According to GGA-PBEsol, Nb8Fe (space group Fmmm) (at 4 gigapascals) has an electronic density of states near the Fermi level (within about 0.2 eV) of 0.947 states/eV per atom.
According to GGA-PBEsol, Mg3ZnSe2Te2 (space group R3m) has a B0 of 45 GPa.